Simulation summary

According to r2SCAN, an O atom (bonded to 2 In and 1 Ga; 3.25 Å from the defect) at an O vacancy holding one H (charge -1; as H on metal; the missing O was bonded to 1 In and 2 Ga; nearest metals Ga at 1.6 Å, In at 1.6 Å, Ga at 2.2 Å, In at 3.1 Å and Ga at 3.6 Å) in amorphous InGaZnO4 (cooled at 3 K/ps) (remark: such values missed their lab check; a learned potential made the glass; metals trap two of the electrons, and in HSE06 such forms are almost never as stable as charge +1) has a C_Q(¹⁷O) of 4.92 MHz and a η_Q of 0.58. At the r2SCAN+rVV10 level, P42/nmc tetragonal HfO2 containing 6.25% titanium on the metal sites (epitaxially strained to the (111) plane of the polar phase at +3% biaxial strain, in its own lowest-energy orientation, single Hf30Ti2O64 SQS) (remark: not checked against measurements; the tetragonal cell is distorted, and is tetragonal only on average) shows a mean electronic dielectric constant of 4.78. According to r2SCAN+rVV10, the originally clean (10-10) surface of β-Si3N4 after replacement of 2 N with 3 O per site at a site density of 6.0 nm⁻² (1.32 nm² surface cell) (remark: the slab may be too thin) has an average Bader charge before modification on lifted surface Si bonded to 3 added O of 3.11 e, a mean Bader charge after the modification, lifted surface Si bonded to 3 O of the added atoms of 3.31 e, an average pre-modification Si–N bond distance over the unbroken backbonds of lifted surface Si coordinated to 3 added O of 1.675 Å and a mean intact Si–N back-bond length after modification for a raised surface Si atom bound to 3 added O of 1.736 Å. According to HSE06+rVV10 on r2SCAN+rVV10 geometries, free-standing monolayer h-BN with a four-atom hole (one N and its three neighbours) whose 6 rim atoms each carry one H, plus one adsorbed Na atom (as-landed position, N_sheet = 74 with PBC) has a HOMO energy relative to the vacuum level on the atom's side of -3.26 eV and an absolute LUMO level on the vacuum scale, atom side of -2.04 eV. At the PBE0-D3(BJ)//ωB97X-D3(BJ) level, the gas-phase dissociative ionization e⁻ + AlMe2(hfac) → AlMe2⁺ + hfac + 2 e⁻ (hfac: hexafluoroacetylacetonato) (remark: not checked against measurements) shows a 0 K thermochemical threshold energy of 12.04 eV. According to optB88-vdW//r2SCAN+rVV10, the reaction C2H3O2* + H2 → AcOH + H* at a full inhibitor layer of acetic acid (bound by AcOH → C2H3O2* + ½ H2; 7.6 per nm²) on bare Ru(0001) (1.57 nm² cell) (remark: r2SCAN+rVV10 missed its lab check on layers' densities and losses; includes a rearrangement of the surface) has an activation energy from the adsorbed state of 1.50 eV. At the ωB97M-V//ωB97X-D3(BJ) level, the gas-phase dissociation Y(EtCp)⁺ (rearranged) → Y⁺ + EtCp (remark: not checked against measurements; a ground state's spin is unsure; spin-contaminated) shows a dissociation energy (T = 0 K) of 4.87 eV. At the a mean-field microkinetic model on optB88-vdW//rev-vdW-DF2 (worse than guessing on published processes) level, thermal ALD of MoSi2 on Si-terminated tetragonal MoSi2(112) using Mo(C6H6)2, Si2Cl6 and H2 in sequence (doses: 10 Pa for 2 s then 100 Pa for 10 s then 100 Pa for 10 s, with 5 s purges) (remark: this model missed its lab check; the model has no sink for the precursor's carbon, so any that stays limits growth; some by-products' volatility is assumed; self-limited growth, off the film's composition, with solid C favoured) shows a net growth per cycle of molybdenum at a deposition temperature of 400 °C of 0.28 atoms/nm² and a net growth per cycle of silicon at a deposition temperature of 400 °C of 0.17 atoms/nm².